Simulation summary

compound  symmetry  case  method  remark  orbital magnetoresistance with the field perpendicular to the current (three-axis average, field × mean free path = 100 T nm) [%]  orbital magnetoresistance with the field perpendicular to the current (three-axis average, field × mean free path = 1000 T nm) [%]  three-axis-averaged longitudinal orbital magnetoresistance at Bλ = 100 T·nm [%]  three-axis-averaged longitudinal orbital magnetoresistance at Bλ = 1000 T·nm [%]
TiRuSi  Ima2  r²SCAN geometry, c < a < b setting  LAK + Boltzmann transport with a constant mean free path  not checked against measurements  1.7  42  0.61  13
NbS  P-6m2  r2SCAN structure  PBEsol + Boltzmann transport with a constant mean free path  not checked against measurements  0.40  18  0.21  11
Sr2Pd  Pnma  relaxed using the r2SCAN functional, b the shortest axis and c the longest  r²SCAN+SOC + Boltzmann transport with a constant mean free path  not checked against measurements  3.2  110  0.60  9.1
LaPd2Ga  Pnma  r2SCAN-relaxed structure, c < b < a  r²SCAN+SOC + Boltzmann transport with a constant mean free path  not checked against measurements  4.5  90  1.1  17
L12 Pt3In  Pm-3m  r2SCAN structure  PBEsol + Boltzmann transport with a constant mean free path  not checked against measurements  0.66  31  0.43  21
B2 PdBe  -  DFT-r2SCAN optimised crystal structure  r²SCAN+SOC + Boltzmann transport with a constant mean free path  not checked against measurements; the lattice has imaginary phonons at 295 K in one or more functionals  0.69  22  0.082  2.5
B2 AuCd  Pm-3m  DFT-r2SCAN optimised crystal structure  PBEsol + Boltzmann transport with a constant mean free path  not checked against measurements; the lattice has imaginary phonons at 295 K in one or more functionals  0.43  17  0.18  6.4
Lu5Ni2In4  Pbam  r²SCAN geometry, c < a < b setting  r²SCAN + Boltzmann transport with a constant mean free path  not checked against measurements  3.0  58  1.2  16
YCuAs2  P4/nmm  r2SCAN structure  r²SCAN + Boltzmann transport with a constant mean free path  not checked against measurements  1.2  49  0.39  5.2
AgTe3  Im-3m  r2SCAN structure  PBEsol + Boltzmann transport with a constant mean free path  not checked against measurements; without dispersion, so weakly bound layers or chains may lie too far apart; the lattice has imaginary phonons at 295 K in one or more functionals  4.5  66  1.5  13
ZrNbP  Pnma  relaxed using the r2SCAN functional, b the shortest axis and c the longest  r²SCAN+SOC + Boltzmann transport with a constant mean free path  not checked against measurements  4.0  91  1.2  19
Pd3Bi2Se2  C2/m  r2SCAN structure, axes c < b < a  r²SCAN + Boltzmann transport with a constant mean free path  not checked against measurements  1.5  45  0.78  18